{"compound": "surface reaction CH3CH(CH3)N* → CH3C(CH3)N* + H* over θ-CuAl2(101) (Al/Cu termination)", "method": "harmonic transition-state theory on rev-vdW-DF2", "remark": "this method missed its lab check on barriers", "log10 of the forward rate constant in s⁻¹ (200 °C)": 0.6, "log10 of the forward rate constant in s⁻¹ (300 °C)": 2.8, "log10 of the forward rate constant in s⁻¹ (400 °C)": 4.3, "log10 of the backward rate constant in s⁻¹ (300 °C, per site at unit coverages)": 4.9}